{"formula": "OH-functionalized amorphous SiO2 at 4.1 OH/nm²", "case": "etch step (*O)SiCl3 + HCl(g) → *OH + SiCl4(g) (HCl breaking the last Si-O back bond; once the site has reacted with 2 HCl), attack on the 1.61 Å bond of the Si with pre-reaction bonds to O (1.61 Å) and Cl (2.01, 2.03, 2.04 Å), in a cell of 1.45 nm²", "xc": "r2SCAN+rVV10", "remark": "one patch of a glass that a learned potential made; one site of one small amorphous model; the surface is metastable, as it has a lower form", "highest occupied level of the slab (before the step, relative to vacuum) [eV]": -8.06, "lowest unoccupied level of the slab (before the step, relative to vacuum) [eV]": -1.65, "highest occupied level of the slab (after the step, with any gaseous product gone, relative to vacuum) [eV]": -7.99, "lowest unoccupied level of the slab (after the step, with any gaseous product gone, relative to vacuum) [eV]": -1.54}